crystal	case	functional	result
(2×1)-reconstructed Si(100) carrying one H on every dimer atom	etch step F2(g) → F (on a further Si) + F (on its neighbour Si), with the surface's Si-Si and Si-Si parted (the first reaction of F2 near the Si-Si back bond of (*Si)2(*SiH)SiH), 1.18 nm² supercell	r2SCAN+rVV10	zero-point vibrational energy correction to the reaction energy, separated reactants to product 0.04 eV
otherwise clean Si(001)-2×1	reaction H* + Br* → HBr(g) (recombinative desorption) at the two atoms of one dimer (Si-H and Ge-Br), 2.36 nm² cell	r2SCAN+rVV10	change in zero-point energy on reaction to the separated products -0.09 eV